HSE06 gives La2Os4Ga3CuC2 (No. 107) (remark: doubtful: the cell and its end members may not have kept one structure) an excess enthalpy over a mechanical mixture of P4/mmm LaOs2Ga2C and P4/mmm LaOs2Cu2C of -66.56 meV/atom.